{"formula": "bare Pt(111)", "case": "surface Pt atom (bonded to 9 Pt, and to Mo of the adsorbate; level with the adsorbate-free surface's top heavy atom) beside the adsorbed product of the step MoO2Cl2 → MoOCl2* + O*, coverage 0.94 per nm²", "xc": "r2SCAN+rVV10", "remark": "the program warned about the relaxation's electronic state; the product may have lower forms", "shortest Pt–Pt bond length [Å]": 2.74, "largest bond length d(Pt–Pt) [Å]": 2.80, "Pt(surface)-Mo(adsorbate) bond distance [Å]": 3.00}